Calculated properties

AsS5Cl (space group P1) by r²SCAN+rVV10 -> me* at 6° from [1−10] 0.90 m_e, me* at 19° from [111] 1.6 m_e, me* at 8° from [11−1] 4.0 m_e
MoAlSb (space group I4mm), Sb-121 Mossbauer data by r2SCAN meta-GGA -> Sb isomer shift δ (vs. InSb) 1.81 mm/s, quadrupole coupling eQV_zz at the Sb site 0.46 mm/s, principal EFG component Vzz at the Sb site -1.05 ×10²¹ V/m², EFG asymmetry (Sb) 0.00